Compound & Space group & System & Functional & Remark & Result \\
\hline
Ti₃AlC(001)/m-HfO₂(001)/Ti₃AlC(001) stack & - & Al atom (bonded to 1 O at 1.86 Å and 6 Ti at 2.73 to 3.18 Å; 2.8 Å from the defect's centre; in the electrode's outer plane) at Si on Ti's site (in the electrode's outer plane) in a stack & r2SCAN ΔSCF & atoms' shifts narrowly missed their lab check; one small model of the interface; atoms move off their sites; the stack's own moments are left out; the frozen core made Al's shifts 12% off in test molecules & Al 2p core-level shift relative to the same atom in the defect-free structure 0.84 eV \\
bare monoclinic WO3(001) & - & ordered monolayer of C6H6O (R-OH → RO* + H*, R = phenyl, H* on a surface anion), 1.84 molecules per nm², 1 per cell & BEEF-vdW on rev-vdW-DF2 geometries & not checked against measurements; protons moved, so the layer isn't quite the equation's product & ΔE_rxn per molecule (vs uncoated surface + gas, negative if favourable) -0.77 eV \\
indium aluminum arsenide InAl₃As₄ & #215 & Ir dopant on an In site (Ir_In), atomically ordered alloy & HSE06 & - & emission FWHM at 300 K for hole capture in charge state -1 0.26 eV \\
Zn2SnO4 (P4122) with Si on 6.25% of the Sn sites (7.7×10²⁰ cm⁻³) & - & periodic array of neutral dopants, at the undoped r2SCAN lattice, no spin-orbit coupling & LAK on r2SCAN geometries & not checked against measurements & impurity scattering potential for electrons (rms matrix element times cell volume) at q = 0.63 Å⁻¹ and 1.11 eV from the conduction band edge 38 eV Å³ \\